Calculated properties

SiO$_{2}$ glass, reaction Si-O + HCl → Si-Cl + H-O of one molecule with one Si-O bond, via the lowest-energy TS located among the bonds studied by r2SCAN+rVV10 (remark: barely checked against measurements; a learned potential made the glass; probably about 0.2 eV too low, to judge by coupled cluster on molecules; a higher saddle may lie on the way) → transition-state energy above the molecule's lowest state beside the bond 1.02 eV
wurtzite ZnO, As-for-Zn substitution, charge state +1, free-carrier scattering neglected, defect concentration 1 × 10²⁰ cm⁻³, directionally averaged by PBEsol (partly with r2SCAN force constants) + T-matrix and Boltzmann transport (remark: the same calculation in r2SCAN missed its lab check on dopants that give free carriers; the defect's scattering is probably a little low; rough, as an atom is too loosely held to be harmonic; rough, as it relaxed to another structure than r2SCAN's; that move may be an artifact of one k-point) → lattice thermal conductivity κ$_{L}$ at 300 K for a boundary mean free path of 20 nm 7.89 W/(m K), lattice thermal conductivity κ$_{L}$ at 300 K for a boundary mean free path of 100 nm 12.3 W/(m K), lattice thermal conductivity κ$_{L}$ at 300 K for a boundary mean free path of 1000 nm 15.3 W/(m K)
bare TiN(100), reaction [C4H9O3P]H* + RuO4 → [C4H9O3P]ORuO2(OH)* at a full inhibitor layer of butylphosphonic acid (bound by BuPO3H2 → PC4H10O3* + ½ H2; 5.6 per nm²), 1.78 nm² cell, gas at 10 Pa by transition-state theory on optB88-vdW//r2SCAN+rVV10 (remark: not checked against measurements; an unconfirmed saddle; its electronic state is in doubt; with estimated vibrations) → log10 of the back-reaction rate constant in s⁻¹ at 250 °C -5.8, log10 of the reactive uptake coefficient at 250 °C -10.8
the aqueous equilibrium [Zn(C2H8N2)(H2O)4]²⁺ ⇌ [Zn(C2H8N2)(OH)(H2O)2]⁺ + H2O + H⁺, ligand, in any protonation state: ethylenediamine by PBE0-D3(BJ)/SMD//B3LYP-D4 with no outer waters and a literature proton hydration energy (remark: the same calculation in ωB97M-V/SMD missed its lab check; the method's mean absolute error on like measurements is 4.1 log units) → −log₁₀ K$_{a}$ (T = 25 °C) 8.9
a free-standing (101) film of 8 cation layers cut from polar orthorhombic (Pca21) Hf0.5Zr0.5O2, polar axis c, Hf and Zr in alternate planes, with 1 H2O taken up on each face per 37 Å² cell by r2SCAN+rVV10 (remark: the same calculation in HSE06 missed its lab check; it may have no barrier to the lower form; sensitive to the arrangement of H; only metastable; the k-mesh can miss a band edge) → ionisation energy from the bulk band edge (polarisation's positive face) 5.98 eV, IP (bulk VBM, P⁻ surface) 7.88 eV
C (Fd-3m), F on C's site, net spin 1 μB at charge 0 and 2 μB at charge -1 by DFT (r2SCAN) (remark: may be a broken-symmetry spin state; such energies were too low in their lab check) → vertical emission energy for radiative capture of an electron by the defect in charge state 0 1.33 eV, vertical optical transition energy for electron ionization at q = -1 1.47 eV, vertical emission energy for recombination of a valence band hole with the defect in charge state -1 2.89 eV, E$_{opt}$ (vertical), hole photoionization to the valence band from charge 0 3.03 eV
wurtzite AlN, C-for-N substitution, lowest-energy configuration for each charge state by hybrid DFT (HSE06) (remark: not checked against measurements) → P$_{min}$ (q = -1, E$_{F}$ at VBM), lowest principal value of the elastic dipole tensor P$_{ij}$ (P > 0 for expansion) -0.7 eV, intermediate principal double-force moment of the defect (elastic dipole, positive = expansive), charge -1, Fermi level at the top of the valence band 9.8 eV, largest principal elastic dipole component, q = -1, Fermi level referenced to and set at the VBM (positive sign for lattice dilation) 9.8 eV
amorphous In-Ga-Zn oxide (In:Ga:Zn = 4:1:1), In atom (bonded to 6 O; 2.62 Å from the defect) at interstitial H (charge -1; as a hydroxyl; nearest metals Zn at 2.2 Å, In at 2.4 Å, In at 2.6 Å, Ga at 2.7 Å and Zn at 3.2 Å) by LAK on r2SCAN geometries (remark: such values missed their lab check, which had only other elements; a learned potential made the glass; the structure isn't a minimum in HSE06; metals trap two of the electrons, and in HSE06 such forms are almost never as stable as charge +1; includes a lasting rearrangement of the glass) → C_Q (e²qQ/h) of ¹¹⁵In -159 MHz
Σ5 (430)/(100)[001] asymmetric tilt grain boundary in bcc Ta by DFT (r2SCAN) → distance from the centre of the largest interstitial void to the nearest atomic nucleus 2.28 Å
polar orthorhombic (Pca21) Hf0.5Zr0.5O2 with Sc on 6.25% of the cation sites and compensating vacancies on 1.56% of the O sites, (001) film at +3% biaxial strain, one quasi-random Hf15Zr15Sc2O63 cell, uniform polarization reversal through the tetragonal structure by DFT-LDA (remark: not checked against measurements; the tetragonal structure is no minimum here, so the path may pass by others) → ΔE(reversed − initial), same dopant site occupancy 6.4 meV per formula unit, P$_{sp}$ (half the switching charge along c) 43.6 μC/cm²
Si-substituted ZrO$_{2}$ with the tetragonal P42/nmc structure and an Si cation fraction of 6.25%, on a (111) polar-phase template at +1% epitaxial strain, in its own energetically favored orientation, one Zr$_{30}$Si$_{2}$O$_{64}$ quasirandom configuration by HSE06 on r2SCAN+rVV10 geometries (remark: not checked against measurements; the polar phase is strongly distorted; the tetragonal cell is distorted, and is tetragonal only on average) → highest occupied level relative to that of the polar Pca2_1 film, aligned at the anions -0.15 eV, conduction band edge relative to that of the polar Pca21 film, with levels aligned at the anions 0.18 eV
a free-standing (110) film of 8 cation layers cut from monoclinic (P21/c) HfO2, with 3 × (O added as a peroxide) on each face per 38 Å² cell by r2SCAN+rVV10 (remark: not checked against measurements; the k-mesh can miss a band edge) → E$_{vac}$ − E$_{CBM}$(bulk) averaged over both faces 3.43 eV
diamond cubic Si (Fd-3m), interstitial Si, in its lowest form at each charge by DFT (r2SCAN) → relaxation volume in charge state 0 12.2 Å3, (dE_f/dε_∥)_min over orientations, (001) biaxial strain, tension positive, q = 0 -123 meV/%, upper bound over defect orientations of the formation energy change per unit tensile biaxial strain in the (001) plane, defect charge 0 -79 meV/%, strain sensitivity of the defect formation energy under [110] uniaxial tensile stress, signed minimum over orientations (q = 0) -119 meV/%, highest slope of formation energy vs. tensile strain among defect orientations, uniaxial stress along [110], charge 0 4 meV/%
amorphous InGaZnO$_{4}$ with a low mass density of 5.24 g cm⁻³, Ga atom (neighbours O at 1.80, 1.83, 1.87 and 1.87 Å; nearest metal Zn at 2.84 Å), undefected host, quenched structure no. 3 by HSE06 ΔSCF on r2SCAN geometries (remark: not checked against measurements; a learned potential made the glass) → gallium 2p core-level binding energy minus its mean value in the film without defects -0.11 eV
the reaction Mo((CH3)3CN)2Cl2(g) + 2 AlH3(N(CH3)3)(g) → Mo(s) + 2 AlCl(g) + 3/2 CH3C(CH2)CH3(g) + 2 N(CH3)3(g) + 2 HCN(g) + 5 H2(g) by CCSD(T) with measured sublimation enthalpies → 298 K reaction enthalpy 5.35 eV
hydroxylated m-ZrO$_{2}$($\bar{1}$11) (4.5 bridging OH nm⁻²), reaction O-H* + SiH(NMe2)3 → O-SiH(NMe2)2* + HNMe2 (first ligand exchange), in-plane supercell area 1.33 nm² by transition-state theory on HSE06-D3(BJ)//r2SCAN+rVV10 (remark: r2SCAN+rVV10 missed its lab check on barriers; a more strongly bound state lies off this path) → log k (base 10, s⁻¹) referenced to the adsorbed state, T = 100 °C 4.8, log k (base 10, s⁻¹) referenced to the adsorbed state, T = 200 °C 6.4, log k (base 10, s⁻¹) referenced to the adsorbed state, T = 300 °C 7.5, log k (base 10, s⁻¹) referenced to the adsorbed state, T = 400 °C 8.2
Ce-substituted ZrO$_{2}$ with the tetragonal P42/nmc structure and an Ce cation fraction of 6.25%, on a (111) polar-phase template at +3% epitaxial strain, in its own energetically favored orientation, one Zr$_{30}$Ce$_{2}$O$_{64}$ quasirandom configuration by DFT-LDA (remark: the same calculation in r2SCAN+rVV10 missed its lab check; the tetragonal cell is distorted, and is tetragonal only on average) → ε$_{r}$^S (static, mean) 30.2, out-of-plane static dielectric constant (constant strain, fourfold axis ~55° from the surface normal) 26.1, lowest principal low-frequency permittivity at constant strain, electronic plus ionic 22.2, middle principal static relative permittivity at fixed strain 30.4, maximum principal value of the clamped static dielectric tensor (constant strain) 38.1
gas-phase reaction Ru(C6H6)(chd) → Ru(C6H6) + chd, chd: 1,3-cyclohexadiene by rev-vdW-DF2//PBE0-D3(BJ) (remark: not checked against measurements) → ΔH$_{rxn}$ at 298 K 370.6 kJ mol⁻¹
an N vacancy near the interface of Si4O5N2 on Si(001), 0.6 Å into the Si from interface 1, at a site bonded to 3 Si, Fermi level at the VBM of Si, against N2 molecules by HISS (remark: one site in one model; the carrier is trapped on other atoms nearby; not checked against measurements) → formation energy of the 0 charge state 3.14 eV
clean W(110), reaction SiH(NMe2)3 → Si(NMe2)3* + H* (SiH(NMe2)3 = tris(dimethylamino)silane) at a full inhibitor layer of aniline (bound by aniline → C6H6N* + ½ H2; 2.0 per nm²), in-plane cell area 1.48 nm² by rev-vdW-DF2//r2SCAN+rVV10 (remark: not checked against measurements) → TS energy relative to separated reactants -0.19 eV, reaction energy to the adsorbed products, relative to the separated reactants -0.63 eV
wurtzite-type GaN with scandium substituted on 50% of the cation sites, (0001) film, +1% biaxial strain, one Ga$_{24}$Sc$_{24}$N$_{48}$ SQS by r2SCAN+rVV10 → mass density 4.683 g/cm3, effective polar phonon wavenumber perpendicular to c 529 cm-1, effective polar phonon frequency (∥ c) 398 cm-1
cubic InP (F$\bar{4}$3m, no. 216), Cd-for-In substitution, -1 charge state, excluding phonon scattering by free carriers by r2SCAN + T-matrix and Boltzmann transport (remark: this method missed its lab check on dopants that give free carriers; the defect's scattering is probably a little low) → concentration of defects at which the phonon thermal conductivity at 300 K falls by 10% 1.9e+19 cm⁻³, concentration of defects at which the phonon thermal conductivity at 300 K falls by 50% 3.4e+20 cm⁻³
Ir(111) with one fcc-bound O atom per four top-layer Ir atoms (2×2 periodicity), surface O atom (bonded to Ir, and to C and Al of the adsorbate; 0.9 Å above the adsorbate-free surface's top heavy atom) beside reacted AlMe2Cl (split into CH3AlCl (on Ir and O) and CH3 (on O)), adsorbate coverage of 0.98 per nm² by r2SCAN on r2SCAN+rVV10 geometries (remark: other products may be lower) → ground-state QTAIM charge of O -1.26 e, Bader atomic charge q(O) in the core-hole final state, hole charge counted -0.79 e
amorphous ternary oxide containing indium and zinc in a mole ratio of 1 to 1, O atom (bonded to 2 In and 2 Zn at 2.01 to 2.19 Å), undefected host, quenched structure no. 1 by LAK on r2SCAN geometries (remark: such values missed their lab check; a learned potential made the glass) → C_Q (e²qQ/h) of ¹⁷O 2.37 MHz